Calculated properties

- reaction Hf(CH3O)(MeCp)2(CH3)* → Hf(MeCp)2(CH3)* + CH3O* on Hf/N-terminated HfN(100): RPBE//rev-vdW-DF2 (remark: the reactant is unbound in this method, so this means little) activation energy from the adsorbed reactant 1.10 eV
- Sr/Hf co-doped rocksalt AlN with 12.5% Sr and 12.5% Hf on the cation sites, no applied stress, one SQS realization with cell contents Al36Sr6Hf6N48: r²SCAN+rVV10 average QTAIM atomic charge of Al 2.50 e, average QTAIM atomic charge of Hf 2.39 e, average QTAIM atomic charge of Sr 1.39 e, average QTAIM atomic charge of N -2.35 e
- surface reaction MoOF4_ads → MoOF3_ads + F_ads on Mo(110) with 10.7 × 10¹⁴ cm⁻² of preadsorbed CO, 1.12 nm² of surface per periodic cell: harmonic transition-state theory on rev-vdW-DF2 (remark: this method missed its lab check on clean surfaces' barriers; a ligand has nearly left the adsorbed molecule; may be too fast, as any rise to the separated fragments isn't counted) base-10 logarithm of the forward reaction rate constant in s⁻¹ at 200 °C 8.7, base-10 logarithm of the forward reaction rate constant in s⁻¹ at 300 °C 9.4, base-10 logarithm of the forward reaction rate constant in s⁻¹ at 400 °C 9.9
- ferroelectric SrBi2Ta2O9, Cr_Ta: r2SCAN chromium Bader net charge at a total defect charge of +1 2.27 e, chromium Bader net charge at a total defect charge of 0 2.21 e, chromium Bader net charge at a total defect charge of -1 2.09 e, chromium Bader net charge at a total defect charge of -2 1.91 e
- the aqueous equilibrium [InBr(H2O)5]²⁺ + Br⁻ ⇌ [InBr2(H2O)4]⁺ + H2O: LC-ωPBE-D3(BJ)/SMD//B3LYP-D4 with no outer waters (remark: the same calculation in ωB97M-V/SMD missed its lab check; the method's mean absolute error on like measurements is 10.4 log units) log K for binding at 25 °C 10.8
- Co (Fm-3m), Mn_Co-C_i pair, 108-site cell, pair distance 3.96 Å, 1 common host neighbour, C with 6 Co neighbours, moments antiparallel: r2SCAN relaxation volume difference ΔΩ_rel (pair minus sum of isolated defects) 0.2 Å3, maximum host-atom displacement 0.12 angstrom, Mn Bader charge 0.49 e, d_min(Mn-Co) 2.46 angstrom, offset Δr(Mn) from the lattice site 0.01 angstrom, C Bader charge -0.96 e
- a single Sn adatom at an A step (with a square microfacet) of Ag(111): PBEsol (remark: the same calculation in r2SCAN+rVV10 missed its lab check on metal adatoms) atomic adsorption energy at the ascending step edge, relative to the free atom (negative if bound) -4.132 eV
- WF6/α-quartz SiO2(0001) (9.7 F nm⁻²), molecular adsorption, coverage 0.70 nm⁻²: r²SCAN+rVV10 (remark: not checked against measurements) adsorption energy, negative when adsorption is favourable -0.32 eV
- α-Al2O3 (R-3c), interstitial Mo, charge +2, spin 1, about S6 symmetry, nucleus: O with 4 Al at 1.86 to 1.99 Å, 3.3 Å from the atom with the most spin, mean of 6 alike: r²SCAN on HSE06 geometries (remark: in a test radical the isotropic part was over 25% off the all-electron value) isotropic hyperfine interaction with the oxygen-17 nucleus 0.36 MHz, anisotropic part b of the ¹⁷O hyperfine interaction (A∥ = a_iso + 2b) -0.23 MHz
- the transition state of the gas-phase reaction Ru(C2H5)Cp(CO)2 + SiF(OH)(OSiH3)2 → Ru(OSiF(OSiH3)2)Cp(CO)2 + C2H6, singlet path, step 1 of 2; second reactant: a molecular model of a silanol beside a fluoride; surface modeled: silica: ωB97X-D3(BJ) modulus of the imaginary frequency ω‡ 901 cm-1, Ru···H separation in the additional bonding contact between the reactants 1.96 angstrom, order of the additional ruthenium-hydrogen bond between the two reacting species from Mayer analysis 0.16, sum of Hirshfeld atomic charges Σq over the fragment from reactant 1 0.53 e
- rs-Al0.67Sc0.33N doped with 2.08 cation% Hf and 2.08 anion% C, no applied stress, one SQS realization with cell contents Al31Sc16HfCN47: PBEsol (remark: the same calculation in r2SCAN+rVV10 missed its lab check) ΔE relative to wurtzite 23.3 meV per formula unit
- zinc-blende ZnS (F4̄3m), K at the Zn position: HSE06 (remark: not checked against measurements) highest thermodynamically stable charge state 1 e, minimum stable charge q_min -1 e
- non-crystalline In–Ga–Zn oxide with [In]:[Ga]:[Zn] = 2:1:1, Zn atom (with a share of the trapped electrons; neighbours O at 1.93, 1.94 and 2.04 Å; nearest metal Zn at 2.83 Å; 1.55 Å from the defect) at an O vacancy (charge 0; the missing O was bonded to 3 In and 1 Zn; nearest metals Zn at 1.5 Å, In at 2.1 Å, In at 2.1 Å, In at 2.6 Å and In at 3.5 Å): HSE06 on r²SCAN geometries (remark: such values missed their lab check; a learned potential made the glass; it may ionize in a larger cell) nuclear quadrupole coupling constant C_Q of ⁶⁷Zn -16.9 MHz, quadrupolar asymmetry 0.69
- aqueous conversion of [Zr(C3H6NO3)(OH)3(H2O)] (distorted octahedral, singlet, ligand bound by 1 amine N and 1 carboxyl O, protonated at alcohol O) to [Zr(C3H6NO3)(OH)3(H2O)2] (octahedral, singlet, ligand bound by 1 carboxyl O, protonated at alcohol O), balanced by liquid water; ligand, in any protonation state: L-serinate: ωB97M-V/SMD//B3LYP-D4 with no outer waters (remark: not checked against measurements) standard Gibbs energy change at 25 °C 18.6 kJ/mol
- H2 adsorbed on Al-terminated Al3Ti(110) precovered with 11.4 Cl per nm², 1.4 nm² of surface per periodic cell: RPBE//rev-vdW-DF2 (remark: the layer has a lower arrangement that the search missed; may include a further rebuilding of the surface; a rough estimate, and no saddle) energy for the molecule to squeeze through the adlayer, with the gas-phase molecule as zero 1.62 eV
- 4H-SiC, complex formed by antisite carbon on the silicon sublattice and silicon-site vanadium, 4H polytype, charge -1, spin 1, on the quasi-cubic site of Si and the quasi-cubic site of Si, about C1 symmetry, nucleus: Si with 4 C at 1.83 to 1.90 Å, 3.11 Å from the atom with the most spin: DD-PBE0 on HSE06 geometries spin density integrated over the atom's Voronoi cell 0.011 electrons
- Cl-covered Si(100)-p(2×1) with all dimers doubly occupied (one Cl per dimer Si), surface Cl atom (with no bond; accepting an H bond from N; 1.0 Å below the adsorbate-free surface's top heavy atom) beside reacted tBuNH2 (bonded to the surface, from which Cl came loose), surface coverage 0.85 nm⁻²: r²SCAN ΔSCF on r²SCAN+rVV10 geometries (remark: other products may be lower) BE(Cl 2p3/2) relative to E_vac of the surface prior to adsorption (single-line experimental calibration) 202.96 eV
- rearranged form of amorphous Si3N4 with F and NH, one impact of a neutral 25 eV H atom, incident along the normal, on a line that passes 1.77 Å from H 0.7 Å above the top and 1.30 Å from N at the top, slab at 0 K: r²SCAN molecular dynamics (remark: one trajectory, not a mean; a learned potential made the glass) largest depth attained by H along the inward normal from the uppermost host atom (negative above it) 5.07 angstrom, nearest approach of the impinging particle to any fluorine atom 1.38 angstrom, nearest approach of the impinging particle to any hydrogen atom 1.01 angstrom, nearest approach of the impinging particle to any nitrogen atom 0.66 angstrom, nearest approach of the impinging particle to any silicon atom 0.82 angstrom
- the product complex of the gas-phase ligand exchange Ti(CH3)2Cl2 + Al(CH3)3 → Ti(CH3)3Cl + Al(CH3)2Cl, singlet: PW6B95-D3(BJ)//ωB97X-D3(BJ) (remark: not checked against measurements) enthalpy minus the summed enthalpies of the isolated reactants, all at 298 K -57.1 kJ/mol
- YAG (Y3Al5O12) (Ia-3d), Br on O's site: HSE06 (remark: an unsure finite-size correction; a lower state may be missing; the carriers may be the host's own; a charge may not be stable; the host's gap may be too narrow; this method missed its lab check) ε(5+/3+) − E_v 0.36 eV, E_c − ε(5+/3+) 5.93 eV
- hydroxylated m-HfO2(-111), OH_t = 2.3 nm⁻² and OH_br = 2.3 nm⁻² (t = terminal, br = bridging), reaction O-H* + SiMe3(NHSiMe3) → O-SiMe3* + SiMe3(NH2) (first ligand exchange), cell cross-section 1.31 nm² parallel to the surface: HSE06-D3(BJ)//r²SCAN+rVV10 (remark: r2SCAN+rVV10 missed its lab check on barriers; a higher saddle may lie on the way; a more strongly bound state lies off this path; other bonds change too; the barrier may be largely the molecule's release from another site) activation barrier from the adsorbed state 0.70 eV
- amorphous In-Ga-O with In:Ga = 1:5, O atom (neighbours Ga at 1.88 Å (which has 4 O), Ga at 1.92 Å (5 O), Ga at 1.92 Å (5 O)), undefected host, quenched structure no. 4, broadening width 1 eV, energies corrected to reproduce the experimental peak in ZnO: LAK with a full core hole on r²SCAN geometries (remark: such values missed their lab check; a learned potential made the glass) onset energy of the oxygen K-edge NEXAFS spectrum at the 0.25 Mb level 532.80 eV, intensity-weighted mean energy of the O K-edge absorption (528–548 eV) 538.93 eV, O K-edge XAS peak position (1st of 3 peaks) 534.5 eV, E_peak (O K-edge XAS, 2nd of 3 peaks) 537.5 eV, energy position of peak 3 of 3 in the O K-edge absorption spectrum 541.3 eV
- cubic BN, Si_B-v_N, charge 0, spin 1, about C3v symmetry, nucleus: B with 4 N at 1.55 to 1.58 Å, 2.65 Å from the atom with the most spin, mean of 6 alike: HSE06 (remark: in a test radical the isotropic part was over 25% off the all-electron value) smallest-magnitude ¹¹B A-tensor principal component 1.61 MHz, principal ¹¹B hyperfine coupling constant with the second-largest absolute value 1.77 MHz, largest-magnitude principal value of A(¹¹B) 3.81 MHz, core spin-polarisation contribution to the ¹¹B Fermi contact term 0.05 MHz
- gas-phase ion-pair formation e⁻ + LaCl2(NHtBu) → LaCl(NHtBu)⁺ + Cl⁻ + e⁻: CCSD(T)//ωB97X-D3(BJ) (remark: not checked against measurements) thermochemical threshold E_th(0 K) 6.86 eV
- wurtzite GaN, Mn_Ga-v_N, charge -1, spin 2, about C1 symmetry, nucleus: Ga with 4 N at 1.92 to 1.96 Å, 5.36 Å from the atom with the most spin: HSE06 (remark: may be spin-contaminated; the isotropic part lacks core polarization) smallest-magnitude principal value of the ⁶⁹Ga hyperfine tensor -14.8 MHz, ⁶⁹Ga principal hyperfine coupling constant (second largest in magnitude) -14.9 MHz, gallium-69 hyperfine parameter along the principal axis of strongest coupling -16.3 MHz
- cleavage of acac* into CH3C(O)CC(CH3)O* and H* on Co/Si-terminated CoSi2(110), acac: acetylacetonate: harmonic transition-state theory on rev-vdW-DF2 (remark: this method missed its lab check on barriers) base-10 logarithm of the forward reaction rate constant in s⁻¹ at 200 °C 8.0, base-10 logarithm of the forward reaction rate constant in s⁻¹ at 300 °C 9.1, base-10 logarithm of the forward reaction rate constant in s⁻¹ at 400 °C 9.8
- polar Pca2₁ Hf0.75Zr0.25O2 containing Ga on 6.25% of cation sites together with compensating O-site vacancies on 1.56% of O sites, no applied stress, one quasirandom Hf23Zr7Ga2O63 supercell, lowest-energy route found for polarity inversion of 32 f.u., path unconstrained: r²SCAN+rVV10 (remark: the saddle is unconfirmed) V_TS per cation 33.12 Å3, calculated energy gap (at the transition state) 4.29 eV
- Al2O3 on (0001) Al0.25Ga0.75N, O atom (bonded to 4 Al at 1.83 to 1.98 Å; 2.4 Å from the defect's centre; 2.7 Å into the amorphous Al2O3 from the interface at the Ga face (0001) of Al0.25Ga0.75N) at an O vacancy with added F (charge +1; 0.8 Å into the amorphous Al2O3 from the interface at the Ga face (0001) of Al0.25Ga0.75N) in a stack: r²SCAN ΔSCF on HSE06 geometries (remark: atoms' shifts narrowly missed their lab check; one small model of the interface; the glass has partly ordered) O 1s core-level shift with respect to the mean binding energy in the interior of a-Al2O3 without the defect 1.35 eV
- anatase TiO2 with 3 Ti replaced by B plus 1 B interstitial per 16 f.u., lowest-energy configuration found, relaxed to zero stress, space group P1, parent anatase axes with a ≤ b, single domain at 0 K and constant strain: LDA (remark: the same calculation in r2SCAN+rVV10 missed its lab check) average static dielectric constant 26.0, static ε_r (E ∥ a) 31.5, static dielectric constant along b 26.1, ε_c(0) 20.4
- acid hydrolysis of the Ga–As bond in the GaAs cluster model Ga(OH)2(H2O)-AsH2 by aqueous H3O⁺, 4 extra explicit H2O, [etchant] = 1 M, hydrolysis pathway: ωB97M-V/C-PCM//B3LYP-D4 (remark: this method missed its lab check; includes the metal's uptake of water; the metal may hold too few waters) relative Gibbs energy of the post-reaction complex (25 °C, separated reactants as zero) 2.0 kJ/mol
- WC (tungsten carbide) (P-6m2), Ga_W, Δμ_i ≤ 0 and vacancy E_f ≥ 0 as the only bounds on the rich limits, no limits from other compounds: RPBE on r²SCAN geometries (remark: not checked against measurements) Ga impurity formation energy in the W-rich limit, referenced to bulk Ga 4.66 eV, Ga impurity formation energy in the C-rich limit, referenced to bulk Ga 4.25 eV
- surface-hydroxylated anatase TiO2(001) (4.7 OH_t/nm²), intact adsorbed InMe3, surface coverage 0.78 nm⁻²: r²SCAN on r²SCAN+rVV10 geometries (remark: the real surface's full reconstruction is left out) adsorbate-induced vacuum level shift relative to the adsorbate-free surface -0.08 eV